crystal, space group, case, theory, remark, result
Pd3Ca2, -, "(110) surface slab, thickness ≈ 9 Å, Ba substituted for the outermost Ca", DFT-PBEsol, -, mean nearest-neighbor separation 2.718 Å; thickness between the outermost atoms 8.955 Å; separation between a replacement atom and the closest atom in the rest of the thin film 2.829 Å
cubic AlAgYLa, #216, -, DFT-r2SCAN, -, density of states within about 0.2 eV of the Fermi energy 0.832 states/eV per atom; mean carrier speed at the Fermi energy 2.365 10⁵ m/s
tetragonal Mn2BaPAs, #107, "(100) surface, d_slab = 5.7 Å", DFT-PBEsol, -, E_vac − E_F 3.42 eV
monoclinic SnHgCu2SeS3, #8, -, AM05, doubtful: it includes the strain energy of another functional's geometry, E_form -0.27 eV per atom
orthorhombic Pt2Nb, #71, "(110) surface, d_slab = 6.8 Å", DFT-r2SCAN, -, E_surf 1.90 J/m^2
tetragonal NiRh8, #139, "(001) surface, d_slab = 3.8 Å", DFT-r2SCAN, -, mean nearest-neighbor separation 2.527 Å; extent of the slab's atomic coordinates along the surface normal 1.750 Å; separation of the closest pair of atoms 2.503 Å
rhombohedral Cu2NiSr, #160, "(11-20) surface, d_slab = 8.2 Å", DFT-HSE06, doubtful: it includes the strain energy of another functional's geometry, E_surf 0.96 J/m^2
hexagonal Al3ZnMg3Ge2, #189, -, r2SCAN+rVV10, -, calculated band gap 0.00 eV